{"compound": "Si dangling bond (backed by two Si and one O) with added NH2 near the interface of HfO2/SiO2 on Si(001)", "system": "0.5 Å inside the Si from interface 4, where its bottom (001) surface meets SiO2", "method": "DFT (r2SCAN)", "remark": "one site in one model; shallow levels aren't counted; a lower structure may be missing; its depth differs with its charge", "stable charge across the gap of Si [e]": 0.00}
{"compound": "SiO2 on a Si(110) substrate", "system": "Si dangling bond (backed by three Si, a centre of the Pb family) with added F near the interface, z = 0.9 Å into Si, with z = 0 at interface 2", "method": "hybrid DFT (HSE06)", "remark": "one site in one model; shallow levels aren't counted; a lower structure may be missing", "stable charge across the gap of Si [e]": 0.00}
{"compound": "F-decorated N vacancy close to the interface of Si3N4 on Si(001)", "system": "within non-crystalline Si3N4, 2.1 Å from interface no. 1", "method": "DFT (r2SCAN)", "remark": "one site in one model; shallow levels aren't counted; includes a wider rearrangement of the stack; the defect moves or rebonds away from this site", "stable charge across the gap of Si [e]": 0.00}